First-principles data

Q: What does HSE06 give for orthorhombic Pu3Te4Y (Cmmm)?
A: The theoretical band gap is 0.00 eV.

Q: What does r²SCAN+rVV10 give for triclinic C24H23BrO3 (P1)?
A: The C24 is 2.5 GPa, the C25 is -1.4 GPa, the C26 is -3.7 GPa, the C34 is 0.6 GPa, the C35 is 1.7 GPa and the C36 is 1.1 GPa.

Task: estimate the r2SCAN result for Y2Ni2Si3 (Cmcm).
Answer: electronic density of states at the Fermi level N(EF) 0.45 per eV per atom

Task: estimate the r²SCAN+U result for SrMo3(BO3)4 (P1).
Answer: Mo 4d orbital occupancy per atom 3.9, band center ε_4d − E_VBM of occupied Mo states -3.02 eV, B 2p orbital occupancy per atom 1.0, band center ε_2p − E_VBM of occupied B states -5.89 eV, O 2p orbital occupancy per atom 5.0 and band center ε_2p − E_VBM of occupied O states -4.33 eV

Task: estimate the r²SCAN+rVV10 shifted to the HSE06 gap result for tetragonal Ba2CdF2Te2 (P-4m2).
Answer: real part of the refractive index at 589 nm with the electric field perpendicular to c 2.49 and refractive index along the c axis at 589 nm 2.39

Q: What does HSE06 give for tetragonal CuMg30O32Ti (P4/mmm)?
A: The theoretical band gap is 3.26 eV.

Q: What does r²SCAN+rVV10 shifted to the HSE06 gap give for rhombohedral AsCdK4P (R3m)?
A: The real part of the refractive index at 589 nm with the electric field perpendicular to c is 2.49 and the refractive index along the c axis at 589 nm is 3.48.

Q: What does r²SCAN+rVV10 give for monoclinic As2BaInK (C2/m)?
A: The average volume per atom is 33.5 A^3/atom.

Task: estimate the HSE06 result for triclinic C11H16N4O (P-1).
Answer: theoretical band gap 4.71 eV

Task: estimate the r2SCAN result for WTeO6 (Fm-3m).
Answer: average Bader volume of W 8.4 Å^3, average Bader volume of Te 7.8 Å^3 and average Bader volume of O 14.6 Å^3

Q: What does r²SCAN+rVV10 give for TlCmS2 (R-3m)?
A: The formation energy from the elements is -1.61 eV atom⁻¹.

Q: What does r²SCAN+U+rVV10 give for triclinic I6Rb2TiTl (P-1)?
A: The average volume per atom is 42.9 A^3/atom.

Q: What does r²SCAN+rVV10 give for monoclinic Ba3I2Se4 (C2/c)?
A: The modulus of elasticity in shear is 12.8 GPa, the Young's modulus (Y) is 33.6 GPa, the Poisson coefficient is 0.32, the crystal density is 5.05 g/cm3, the B is 30.3 GPa and the A^U is 0.30.

Task: estimate the r2SCAN result for monoclinic Ba2GeInPd6 (C2/m).
Answer: Re εr at 633 nm wavelength 3.4 and imaginary part of the relative permittivity at 633 nm 18

Task: estimate the r2SCAN result for Mo2MnB2 (Immm).
Answer: average Bader volume of Mo 12.9 Å^3, average Bader volume of Mn 9.7 Å^3 and average Bader volume of B 8.7 Å^3

Q: What does r2SCAN give for Li5IrO6 (C2/m)?
A: The local magnetic moment on Ir is 0.79 μB.

Task: estimate the r2SCAN result for tetragonal As2BrLa3O7 (P42/mnm).
Answer: average Bader volume of La 18.7 Å^3, average Bader volume of As 19.4 Å^3, average Bader volume of O 14.1 Å^3 and average Bader volume of Br 37.0 Å^3

Q: What does r²SCAN+U give for orthorhombic MnO5Ta (Pnma)?
A: The average Bader volume of Mn is 7.9 Å^3, the average Bader volume of Ta is 9.1 Å^3 and the average Bader volume of O is 16.8 Å^3.

Task: estimate the r2SCAN result for tetragonal CuPrSb2 (P4/nmm).
Answer: reflection dip wavelength λ_dip 490 nm and reflectance at the dip minimum 45 %

Q: What does r2SCAN give for orthorhombic Au2Sb (Cmcm)?
A: The Au 5d orbital occupancy per atom is 9.7, the barycentre of the filled part of the Au 5d band referenced to the Fermi energy is -4.59 eV, the Sb 5s orbital occupancy per atom is 1.8, the barycentre of the filled part of the Sb 5s band referenced to the Fermi energy is -9.37 eV, the Sb 5p orbital occupancy per atom is 3.4 and the barycentre of the filled part of the Sb 5p band referenced to the Fermi energy is -3.67 eV.

Q: What does r²SCAN+rVV10 give for C20H12FeN8Pt (P-1)?
A: The modulus of elasticity in shear is 13.7 GPa, the Young's modulus (Y) is 35.2 GPa, the Poisson coefficient is 0.29, the crystal density is 2.25 g/cm3, the B is 18.0 GPa and the A^U is 18.

Q: What does r2SCAN give for cubic IrMgRhV (F-43m)?
A: The reflectivity for light of wavelength 450 nm is 56 %, the reflectivity for light of wavelength 550 nm is 54 %, the reflectivity for light of wavelength 633 nm is 55 % and the reflectivity for light of wavelength 650 nm is 56 %.

Task: estimate the r2SCAN result for orthorhombic Mo5SiV6 (Immm).
Answer: C11 334 GPa, C12 161 GPa, C13 195 GPa, C22 378 GPa, C23 155 GPa and C33 336 GPa

Task: estimate the r2SCAN result for CrMn3N (Pmn21).
Answer: principal component of the electric field gradient at the chromium site -4.73 ×10²¹ V/m², η of the EFG at Cr 0.01, size of the Cr NMR quadrupolar coupling CQ 17.2 MHz, highest pure quadrupole resonance frequency of chromium 8.58 MHz, principal component of the electric field gradient at the nitrogen site -1.66 ×10²¹ V/m² and η of the EFG at N 0.02

Task: estimate the r²SCAN+rVV10 result for orthorhombic Cd2HgS2Se (Cmc21).
Answer: average Bader volume of Hg 25.9 Å^3, average Bader volume of Cd 21.0 Å^3, average Bader volume of Se 32.2 Å^3 and average Bader volume of S 28.9 Å^3

Task: estimate the r2SCAN result for cubic CoCrGeMn (F-43m).
Answer: d(log moment)/d(log volume) 1.21 and B 122 GPa

Q: What does r2SCAN give for tetragonal O4RuSr (I41/amd)?
A: The principal component of the electric field gradient at the strontium site is 1.06 ×10²¹ V/m², the η of the EFG at Sr is 0.00, the size of the Sr NMR quadrupolar coupling CQ is 7.79 MHz, the highest pure quadrupole resonance frequency of strontium is 1.30 MHz, the principal component of the electric field gradient at the ruthenium site is -5.54 ×10²¹ V/m² and the η of the EFG at Ru is 0.00.

Q: What does r2SCAN give for rhombohedral Ca3N8Nb3Ti (R-3m)?
A: The C11 is 418 GPa, the C12 is 96.9 GPa, the C13 is 77.9 GPa, the C33 is 336 GPa, the C44 is 110 GPa and the C14 is -16.7 GPa.

Q: What does r2SCAN give for VMoP (Pnma)?
A: The average volume per atom is 13.2 A^3/atom.

Task: estimate the r2SCAN result for monoclinic AlBa2In2 (C2/m).
Answer: C44 29.1 GPa, C55 16.0 GPa, C66 11.2 GPa, C15 -4.6 GPa, C25 7.2 GPa and C35 -1.4 GPa

Task: estimate the r2SCAN result for CaLaCuAg (F-43m).
Answer: reflectivity for light of wavelength 450 nm 40 %, reflectivity for light of wavelength 550 nm 49 %, reflectivity for light of wavelength 633 nm 36 % and reflectivity for light of wavelength 650 nm 40 %

Q: What does r2SCAN give for cubic KLi3O12Pa4 (Im-3)?
A: The splitting of the top two valence bands is 0.00 eV.